Calculated properties

Formula; Space group; Method; Calculated minimum vertical band gap [eV]
SrMg5P4; P-3m1; r²SCAN; 2.389